First-principles data

thallium chromium zirconium selenide Tl₂CrZr₂Se₆ in C2/m, #12 by r2SCAN+rVV10 => mean atomic volume 26.8 Å³ per atom